ThRuH6 in R-3m was studied in r2SCAN, where its bulk over shear modulus equals 1.74, its longitudinal sound speed equals 4.74 km/s, its transverse sound speed equals 2.70 km/s, its mean sound speed equals 3.00 km/s, its Debye temperature equals 438 K and its minimum lattice thermal conductivity equals 1.4 W/(m K). NaCl-type ThS was studied in r2SCAN (remark: metallic, and in good metals electrons carry most of the heat), where its bulk over shear modulus equals 3.05, its longitudinal sound speed equals 4.36 km/s, its transverse sound speed equals 2.08 km/s, its mean sound speed equals 2.34 km/s, its Debye temperature equals 244 K and its minimum lattice thermal conductivity equals 0.58 W/(m K). In the lab, it shows a Debye temperature of 233 K (average mass model, X-ray diffraction).